First-principles data

encounter complex for gas-phase conversion of Si(OCH$_3$)$_4$ and Zn(C$_2$H$_5$)$_2$ into Si(CH$_2$CH$_3$)(OCH$_3$)$_3$ and Zn(C$_2$H$_5$)(CH$_3$O) by ligand exchange, singlet spin state by ωB97X-D3(BJ) -> Si-O distance (bond that the reaction breaks) 1.64 Å, Si-O Mayer bond order (bond that the reaction breaks) 1.06, Zn-C distance (bond that the reaction breaks) 1.97 Å, Zn-C Mayer bond order (bond that the reaction breaks) 0.96, Si-C distance (bond that the reaction forms) 3.94 Å, Si-C Mayer bond order (bond that the reaction forms) 0.00
Ni2Si (Pnma), W migration by the vacancy mechanism, on Ni's site, paired with a vacancy of Ni, axes b < a < c, rich limits set by the pure elements or spontaneous vacancies, ignoring other compounds by r2SCAN meta-GGA (remark: this method missed its lab check; diffusion in real samples may be far faster) -> activation energy of diffusion with equilibrium vacancies (Ni-rich) 2.81 eV, activation energy of diffusion with equilibrium vacancies (Si-rich) 2.02 eV
SiMe3Cl adsorbed on α-quartz SiO2(0001) with 9.7 F per nm², non-dissociative adsorption, θ = 0.70 nm⁻² by r2SCAN+rVV10 -> net Bader charge on the adsorbate 0.04 e, vacuum level shift on adsorption -0.34 eV
H_i in a-In-Ga-O (In:Ga = 3:1), Δμ = 0 relative to ½H$_2$, E$_F$ = CBM, sample 2 with 180 atoms by HISS (remark: a learned potential made the glass; the activation energy is too high, to judge by measurements) -> lowest formation energy plus long-range migration barrier (charge +1) 0.35 eV
a-In-Ga-O (cation ratio In:Ga = 1:2), In atom (with a share of the trapped electrons; neighbours O at 2.17, 2.23, 2.32 and 2.55 Å; nearest metal In at 2.86 Å; 4.03 Å from the defect) at an O vacancy holding one H (charge -1; as H on metal; the missing O was bonded to 3 Ga; nearest metals Ga at 1.9 Å, Ga at 2.1 Å, Ga at 2.4 Å, Ga at 2.7 Å and Ga at 3.4 Å) by HSE06 on r2SCAN geometries (remark: such values missed their lab check, which had only other elements; a learned potential made the glass; it may ionize in a larger cell; metals trap two of the electrons, and in HSE06 such forms are almost never as stable as charge +1) -> quadrupole coupling C_Q of ¹¹⁵In 172 MHz, field-gradient asymmetry η 0.42
otherwise H-covered Ge(110), reaction AsH2* + H* → AsH* + H2(g) (elimination from an adsorbed fragment; the group's H leaves with the other site's H) at two bonded surface atoms (Ge-AsH2 and Ge-H), 1.36 nm² cell by r2SCAN+rVV10 (remark: not checked against measurements; the path's product lies well above the lowest) -> reverse barrier (from the adsorbed products) 0.09 eV
the reactant complex of the gas-phase oxidative addition Ru(cod)(CO)2 + SiH2Cl2 → RuH(SiHCl2)(cod)(CO)2, singlet; cod: 1,5-cyclooctadiene by ωB97X-D3(BJ) -> entropy at 298 K and 1 bar relative to the separated reactants -179.2 J/(mol K), Ru-Cl distance (additional bond between the two reactants) 2.61 Å, Ru-Cl Mayer bond order (additional bond between the two reactants) 0.30, total Hirshfeld charge on the first reactant's atoms -0.12 e
H_O in a-InWO (In:W = 5:1) by r2SCAN meta-GGA (remark: a learned potential made the glass; not checked against measurements; only 6 of 12 sites gave a value) -> standard deviation over sites of the reaction energy per H of filling the vacancy from H2 gas (charge +2 when empty and +1 when filled, Fermi level at the conduction band minimum) 0.32 eV